{"formula": "Fe₂Mn₃Si₃", "sg": "P6₃/mcm, #193", "xc": "r²SCAN", "percent a-axis strain at 1% volumetric strain": 0.33, "percent change in lattice parameter c per 1% change in volume": 0.34}
{"formula": "MnBaS₂", "sg": "Cmcm, #63", "xc": "r2SCAN+rVV10", "percent a-axis strain at 1% volumetric strain": 0.25, "percent change in lattice parameter b per 1% change in volume": 0.23, "percent change in lattice parameter c per 1% change in volume": 0.52}
{"formula": "CuHfSi₂", "sg": "P4/nmm, #129", "xc": "r²SCAN", "percent a-axis strain at 1% volumetric strain": 0.28, "percent change in lattice parameter c per 1% change in volume": 0.43}
{"formula": "Pd₅Ti₃", "sg": "P4/mmm, #123", "xc": "r²SCAN", "percent a-axis strain at 1% volumetric strain": 0.34, "percent change in lattice parameter c per 1% change in volume": 0.32}
{"formula": "Ir₃La", "sg": "R3̄m, #166", "xc": "r²SCAN", "percent a-axis strain at 1% volumetric strain": 0.35, "percent change in lattice parameter c per 1% change in volume": 0.30}
{"formula": "matlockite-type barium hydride bromide", "xc": "r2SCAN+rVV10", "percent a-axis strain at 1% volumetric strain": 0.26, "percent change in lattice parameter c per 1% change in volume": 0.49}
{"formula": "PbPdDy", "sg": "P6̄2m, #189", "xc": "r²SCAN", "percent a-axis strain at 1% volumetric strain": 0.29, "percent change in lattice parameter c per 1% change in volume": 0.43}
{"formula": "molybdenum iron boride", "sg": "P4/mbm, #127", "xc": "r²SCAN", "percent a-axis strain at 1% volumetric strain": 0.35, "percent change in lattice parameter c per 1% change in volume": 0.30}